Computed values

Crystal, Method, Shortest nearest-neighbour distance across the interface [Å], Interfacial dipole shift [eV]
BaPd(111)/SrNb6O16(010) stack, r2SCAN+rVV10, 2.52, -3.19
tetragonal YSi2(001)/SrTiO3(100) stack, r2SCAN+rVV10, 1.83, 0.23